According to r2SCAN, a neutral native S interstitial in Y₆As₅S (space group C2/m) (36-atom host supercell) has a maximum change in position of a host atom of 0.374 Å. At the HSE06 level, a neutral O interstitial defect in Zn₆S₃Se₂Te (space group P3m1) (36-atom host supercell) shows a maximum change in position of a host atom of 1.283 Å. At the r2SCAN level, a neutral O interstitial defect in Pd₁₄TiMg (space group P4/mmm) (32-atom host supercell) shows a maximum change in position of a host atom of 0.250 Å. At the r2SCAN level, a neutral Ga interstitial in In5GaN4As2 (space group Cm) (24-atom cell) shows a maximum change in position of a host atom of 0.277 Å.